Computed values

Ir₅Pd [Cmmm] by r²SCAN -> absorption of a small sphere in water (400 to 700 nm) 7.0 μm²/μm³, absorption of a small sphere in water (700 to 1350 nm) 1.7 μm²/μm³
HfZr₂Sb₂ [P4/mbm] by r²SCAN -> absorption of a small sphere in water (400 to 700 nm) 15 μm²/μm³, absorption of a small sphere in water (700 to 1350 nm) 5.0 μm²/μm³
YRh₂Al [Fm3̄m] by r²SCAN -> absorption of a small sphere in water (400 to 700 nm) 20 μm²/μm³, absorption of a small sphere in water (700 to 1350 nm) 4.6 μm²/μm³
NiTi₂S₄ [Fd3̄m] by r²SCAN -> absorption of a small sphere in water (400 to 700 nm) 23 μm²/μm³, absorption of a small sphere in water (700 to 1350 nm) 6.9 μm²/μm³
Sc₃AsSe₂ [C2/m] by r²SCAN -> absorption of a small sphere in water (400 to 700 nm) 13 μm²/μm³, absorption of a small sphere in water (700 to 1350 nm) 23 μm²/μm³
Sr₂MgIn₄Ga₃ [P4̄m2] by r²SCAN -> absorption of a small sphere in water (400 to 700 nm) 12 μm²/μm³, absorption of a small sphere in water (700 to 1350 nm) 4.6 μm²/μm³
ZrPd₃ [Pm3̄m] by r²SCAN -> absorption of a small sphere in water (400 to 700 nm) 7.1 μm²/μm³, absorption of a small sphere in water (700 to 1350 nm) 1.7 μm²/μm³
TmHg₃ [P6₃/mmc] by r²SCAN -> absorption of a small sphere in water (400 to 700 nm) 20 μm²/μm³, absorption of a small sphere in water (700 to 1350 nm) 3.0 μm²/μm³